formula & space group & case & theory & result \\
\hline
PbGe3Se4 & Pm & - & optB88-vdW & volume per atom 27.0 A^3/atom \\
Ni3CoGe4 & Pm, No. 6 & -1% uniaxial strain along [001] & PBE & density of states within about 0.2 eV of the Fermi energy 0.340 states/eV per atom \\
InYN2 & P4/mmm, No. 123 & - & MACE-MPA-0 (machine-learned potential) & lowest zone-center optical phonon frequency (negative if imaginary) 105.8 cm⁻¹ \\
cadmium germanium phosphide & R3m, No. 160 & -3% biaxial strain in the (0001) plane & PBEsol & strain along the (0001) plane normal 2.164 % \\